Simulation summary

We ran HISS on Ir_Si in diamond cubic silicon (Fd-3m, No. 227) (μ_tot(q = +1) = 0 μB, μ_tot(q = 0) = 1 μB) (remark: such values missed their lab check) and found that its PL band width W(0 K) for electron capture by the +1 state is 0.13 eV and its luminescence band width at 0 K for capture of a hole by the defect with charge 0 is 0.12 eV.